First-principles data

Task: estimate the r2SCAN + transition-state theory with r2SCAN vibrations result for cubic rhodium aluminide (RhAl) in Pm-3m, no. 221 (stoichiometric composition) (remark: this method missed its lab check on diffusion in compounds; a lower path may exist).
Answer: activation energy for net-transport (not tracer) diffusion of Rh at 300 °C 3.98 eV, base-10 logarithm of the net-transport diffusion coefficient of rhodium, as distinct from its tracer value, in cm²/s at 100 °C -56.0, base-10 logarithm of the net-transport diffusion coefficient of rhodium, as distinct from its tracer value, in cm²/s at 300 °C -37.2, base-10 logarithm of the net-transport diffusion coefficient of rhodium, as distinct from its tracer value, in cm²/s at 400 °C -32.0, Arrhenius prefactor of the net-transport (non-tracer) diffusivity of Rh 0.007 cm²/s and activation volume ΔV* of the net-transport diffusion coefficient of Rh (not the tracer coefficient) 1.33 atomic volumes

Q: What does r2SCAN + transition-state theory with r2SCAN vibrations give for Rh2Si in Pnma (0.2 at.% excess Si) (remark: this method missed its lab check on diffusion in compounds; a lower path may exist)?
A: The Arrhenius activation energy of the a-axis net-transport diffusion coefficient (not the tracer one) of Rh at 300 °C is 1.59 eV, the log10 of the mass-transport (non-tracer) diffusion coefficient of Rh along the a axis in cm²/s at 100 °C is -26.2, the log10 of the mass-transport (non-tracer) diffusion coefficient of Rh along the a axis in cm²/s at 300 °C is -18.7, the log10 of the mass-transport (non-tracer) diffusion coefficient of Rh along the a axis in cm²/s at 400 °C is -16.6, the a-axis diffusion prefactor D0 for net transport of rhodium, not tracer is 2e-05 cm²/s and the activation volume of the non-tracer, net-transport diffusivity of Rh in the [100] direction is 0.84 atomic volumes.

Q: What does PBEsol + transition-state theory with r2SCAN vibrations give for orthorhombic rhodium monosilicide (RhSi) in Pnma, no. 62 (stoichiometric composition) (remark: the same calculation in r2SCAN missed its lab check on diffusion in compounds; a lower path may exist)?
A: The activation energy for net-transport (non-tracer) diffusion of Rh along the c axis at 300 °C is 5.13 eV, the lg D of Rh parallel to c at 100 °C, mass-transport diffusivity rather than tracer diffusivity, D in cm² s⁻¹ is -66.4, the lg D of Rh parallel to c at 300 °C, mass-transport diffusivity rather than tracer diffusivity, D in cm² s⁻¹ is -42.2 and the lg D of Rh parallel to c at 400 °C, mass-transport diffusivity rather than tracer diffusivity, D in cm² s⁻¹ is -35.5.